DFT results

DD-RSH-CAM run on rhombohedral BaTiO3, Ru_{Ba} (remark: this charge state isn't settled) finished: shortest Ru–O bond length, q = +6 = 1.57 Å, Ru dopant offset from the lattice site at q = +6 = 1.16 Å